Computed values

Q: What does r2SCAN give for Ca1 Co9 Lu2 [R-3m]?
A: The highest magnetic moment on any atom is 1.99 μB, the μ_0M is 0.91 T, the absolute value of the spin polarization at E_F is 58 % and the E(lowest non-FM order) − E(FM) is 95 meV per magnetic atom.

Task: estimate the r2SCAN result for Ba2 Gd1 O6 W1 [Fm-3m] (remark: the magnetic order is undecided).
Answer: highest magnetic moment on any atom 6.87 μB, μ_0M 0.61 T, absolute value of the spin polarization at E_F 87 % and E(lowest non-FM order) − E(FM) 2 meV per magnetic atom